First-principles data

TaWO₄ [P-6m2], -0.75% biaxial strain in the (0001) plane by rVV10 -> εzz (z normal to the (0001) plane) 0.398 %
PbGeCS [P3m1], -0.5% biaxial strain in the (0001) plane by PBE+D3(BJ) -> εzz (z normal to the (0001) plane) 0.233 %
AlBNP [P3m1], -3% biaxial strain in the (0001) plane by PBEsol -> εzz (z normal to the (0001) plane) 0.936 %
Y₂Sc₃N₅ [R-3m], +1% biaxial strain in the (0001) plane by LDA -> εzz (z normal to the (0001) plane) -0.516 %
ordered Sn₀.₈Ge₀.₂Se₀.₂Te₀.₈ [R3m], +2.4% biaxial strain in the (0001) plane by PBEsol -> εzz (z normal to the (0001) plane) -2.628 %
Hg₆S₂Se₃Te [P3m1], +2% biaxial strain in the (0001) plane by r²SCAN -> εzz (z normal to the (0001) plane) -1.696 %
FeCoC₂O₆ [R-3], -2.4% biaxial strain in the (0001) plane by LDA -> εzz (z normal to the (0001) plane) 3.313 %
rhombohedral antimony [R-3m], +1% biaxial strain in the (0001) plane by PBE -> εzz (z normal to the (0001) plane) -1.111 %
ordered Zr₀.₅Ti₀.₅N [R-3m], +3% biaxial strain in the (0001) plane by PBEsol -> εzz (z normal to the (0001) plane) -2.398 %
calcite lutetium borate, -2% biaxial strain in the (0001) plane by r²SCAN -> εzz (z normal to the (0001) plane) 2.566 %
InAlZnO4 [R3m], -1% biaxial strain in the (0001) plane by PBE -> εzz (z normal to the (0001) plane) 0.852 %
SnGe2SeTe2 [P3m1], -0.75% biaxial strain in the (0001) plane by PBEsol -> εzz (z normal to the (0001) plane) 0.749 %
ordered Ga₀.₅Al₀.₅P₀.₅Sb₀.₅ [R3m], +2% biaxial strain in the (0001) plane by PBE -> εzz (z normal to the (0001) plane) -0.867 %
BaTl₂ [P6₃/mmc], +0.5% biaxial strain in the (0001) plane by PBEsol -> εzz (z normal to the (0001) plane) -0.366 %
ordered Sc₀.₄In₀.₄Ga₀.₂N [R3m], -0.5% biaxial strain in the (0001) plane by PBEsol -> εzz (z normal to the (0001) plane) 0.255 %
MgZnSe2 [P3m1], +1.6% biaxial strain in the (0001) plane by PBEsol -> εzz (z normal to the (0001) plane) -1.251 %
ordered MgSi₀.₅Ge₀.₅O₃ [R3], +1% biaxial strain in the (0001) plane by LDA -> εzz (z normal to the (0001) plane) -0.543 %
YbCrMnBi2 [P3m1], +3% biaxial strain in the (0001) plane by PBE -> εzz (z normal to the (0001) plane) -2.920 %
InSc2N3 [P-3m1], -0.8% biaxial strain in the (0001) plane by PBE -> εzz (z normal to the (0001) plane) 0.396 %
TaMoS4 [P-6m2], +2% biaxial strain in the (0001) plane by PBE+D3(BJ) -> εzz (z normal to the (0001) plane) -0.501 %
TaWS2Se2 [P3m1], +0.75% biaxial strain in the (0001) plane by r2SCAN+rVV10 -> εzz (z normal to the (0001) plane) -0.255 %
Zr₄CN₃ [R-3m], +1.2% biaxial strain in the (0001) plane by PBEsol -> εzz (z normal to the (0001) plane) -0.872 %
CuPt-ordered In₀.₅Ga₀.₅P [R3m], +0.75% biaxial strain in the (0001) plane by PBE -> εzz (z normal to the (0001) plane) -0.360 %
CoNi₂Cu₂ [R3m], +0.75% biaxial strain in the (0001) plane by r²SCAN -> εzz (z normal to the (0001) plane) -0.453 %
ordered AgTa₀.₅Nb₀.₅O₃ [R3], +3% biaxial strain in the (0001) plane by PBEsol -> εzz (z normal to the (0001) plane) -3.168 %
Li₂FeP₂S₆ [P312], +1.5% biaxial strain in the (0001) plane by PBEsol -> εzz (z normal to the (0001) plane) -0.822 %
WMo₂ [P-3m1], -0.5% biaxial strain in the (0001) plane by r²SCAN -> εzz (z normal to the (0001) plane) 0.449 %
rhombohedral BiFeO3 [R3c], -0.75% biaxial strain in the (0001) plane by PBE -> εzz (z normal to the (0001) plane) 0.558 %
GeSi₅C₅Sn [P3m1], -0.5% biaxial strain in the (0001) plane by PBE -> εzz (z normal to the (0001) plane) 0.197 %
ordered W₀.₂₅Mo₀.₇₅Se₀.₅Te₁.₅ [P3m1], +1.2% biaxial strain in the (0001) plane by r2SCAN+rVV10 -> εzz (z normal to the (0001) plane) -0.585 %
ordered Mg₀.₂₅Cd₀.₂₅Zn₀.₅O [P3m1], +2.25% biaxial strain in the (0001) plane by r²SCAN -> εzz (z normal to the (0001) plane) -2.310 %
NbSiC₂ [P3m1], -0.8% biaxial strain in the (0001) plane by PBE -> εzz (z normal to the (0001) plane) 0.519 %